First-principles data

Crystal  Space group  Functional  Refractive index anisotropy (Δn)  Refr. index
Ra2ZrSe4  Pbam, #55  r2SCAN, of the electrons alone, at long wavelengths  0.254  2.533